Computed values

* TaTiWMo5 [P42/mmc]: rev-vdW-DF2 density of electronic states g(E) within roughly 0.4 eV on either side of the Fermi level 0.659 states/eV per atom
* Pd₂Sn₄Sb [R3̄m]: SevenNet-0 (machine-learned potential) VRH shear modulus G 12.41 GPa, VRH Young's modulus 34.67 GPa, c11 71.98 GPa, c12 46.30 GPa, c13 48.70 GPa, c33 73.28 GPa
* HfNb₂TiO₈ [Pm], F-for-O substitution (site 4 of 8), site fraction 1/16: DFT (PBEsol) density of electronic states g(E) within roughly 0.4 eV on either side of the Fermi level 0.297 states/eV per atom
* TaMoSSe₃ [P3m1], As-for-S substitution (next to 3 Mo), site fraction 1/6: r2SCAN+D3(BJ) a 3.356 Å, c lattice constant 25.43 Å, mean distance between the dopant and its 3 nearest neighbours 2.534 Å, atomic volume change ΔΩ/Ω_0 0.222 %
* BaGa₂B₂O₇ [Cmcm], neutral B vacancy, 24-atom supercell, referenced to the pure elements: DFT (PBEsol) (remark: doubtful) defect formation energy 10.85 eV
* Ca2Au2Cu [Immm]: TM calculated VBM–CBM gap 0.00 eV
* Hf₂TaNbC₄ [R3̄m], neutral Ta-on-Nb antisite, 32-atom supercell, referenced to the pure elements: PET-OMat-S (machine-learned potential) defect formation energy -0.32 eV
* Ba₂AuSi [R3m], neutral Si-on-Au antisite, 28-atom supercell, referenced to the pure elements: PET-MAD-S 1.6 (machine-learned potential) defect formation energy 0.83 eV